Calculated properties

MACE-MPA-0 (machine-learned potential) run on monoclinic TaMo2CuAl7 (Cm), neutral V_Al (next to 7 Al, 3 Mo and 2 Ta), 33-atom cell, μi = μi(pure element) finished: formation energy = 2.27 eV
PBE0@PBE run on monoclinic ordered AlP0.25As0.75(010) surface (Cm), 4.0 Å thick layer finished: calculated energy gap = 3.52 eV
PBEsol run on cubic HfCu(110) surface (Pm-3m), 6.8 Å thick layer finished: mean NN distance = 2.710 Å, distance between the top and bottom atomic planes of the slab = 4.486 Å, shortest interatomic contact = 2.667 Å
LDA run on monoclinic SnPtS2Se2 (Pm), 2D sheet, 1L finished: cleavage energy Ecl = 0.27 J/m2
PBEsol run on HfTiN (Cmmm), (100) surface, 3.5 Å film finished: mean NN distance = 2.093 Å, distance between the top and bottom atomic planes of the slab = 2.547 Å, shortest interatomic contact = 2.015 Å
PBE run on simple cubic Ge (Pm-3m) finished: density of electronic states g(E) within roughly 0.2 eV on either side of the Fermi level = 0.459 states/eV per atom, mean Fermi velocity ⟨vF⟩ = 14.19 10⁵ m/s
PBEsol run on monoclinic TiTaGe2Si2(100) surface (C2), 4.2 Å thick layer finished: E_vac − EF = 4.38 eV
PBE run on monoclinic Sb2SeTe2(010) surface (Cm), 8.4 Å thick layer finished: mean NN distance = 2.732 Å, distance between the top and bottom atomic planes of the slab = 9.068 Å, shortest interatomic contact = 2.581 Å
LDA run on hexagonal MoSiC2 (P63mc) finished: calculated energy gap = 0.00 eV
r2SCAN run on trigonal Ga2AlSb3(11-20) surface (P3m1), 6.6 Å thick layer finished: CBM depth below vacuum = 4.67 eV
PET-MAD-S 1.6 (machine-learned potential) run on monoclinic TaW3Mo2 (Cm) finished: formation energy = -0.06 eV atom⁻¹
PET-OMat-S (machine-learned potential) run on InGaN2 (R3m), neutral Ga vacancy, 28-atom cell, from the pure elements finished: formation energy = 6.59 eV
MACE-MPA-0 (machine-learned potential) run on rhombohedral MgZnSi2O6 (R3), neutral V_Mg, 40-atom cell, μi = μi(pure element) finished: formation energy = 6.66 eV
r²SCAN+rVV10 run on trigonal VSe2 (P-3m1), 2D sheet, 5 ML finished: density of electronic states g(E) within roughly 0.2 eV on either side of the Fermi level = 0.775 states/eV per atom
PET-OMAD-S (machine-learned potential) run on monoclinic InGa2AlSbAs3 (Cm) finished: polycrystalline longitudinal sound velocity = 4.377 km/s, polycrystalline shear wave velocity = 2.441 km/s, Debye temperature ΘD from the average sound velocity = 275.0 K
PBE run on hcp Co(0001) surface, 9.9 Å thick layer finished: E_vac − EF = 3.85 eV [measured: work function 5.2 eV (single crystal, (0001) face, angle-resolved photoemission)]
r²SCAN+D3(BJ) run on tetragonal BiOBr, 2D sheet, 2 ML finished: CBM depth below vacuum = 4.77 eV
PBE run on Li4Ag8ZnGa3 (Pm-3m) (remark: doubtful: it includes the strain energy of another functional's geometry) finished: formation energy = -0.21 eV atom⁻¹
PBE run on rhombohedral Ga2NAs (R3m) finished: cell length a = 3.633 Å, unit cell dimension c = 18.25 Å
r2SCAN run on bcc Mo finished: cell length a = 3.155 Å [measured: a = 3.14 Å (bcc, 298 K)]
PW91 run on orthorhombic ordered MnGa0.5Al0.5(110) surface (Pmmm), 6.5 Å thick layer finished: electronic DOS g(EF) = 0.739 states/eV per atom, DOS spin polarization near EF = -42.55 %, highest spin magnetic moment among all atomic sites = 3.096 μ_B
SevenNet-l3i5 (machine-learned potential) run on rhombohedral ZnTlGaO4 (R3m), neutral V_O (next to 1 Ga), 28-atom cell, μi = μi(pure element) finished: formation energy = 2.51 eV
PBE run on YScAlInN4 (Pmm2) finished: calculated energy gap = 1.39 eV
PBE run on NaSrP (P-62m) finished: formation energy = -0.81 eV atom⁻¹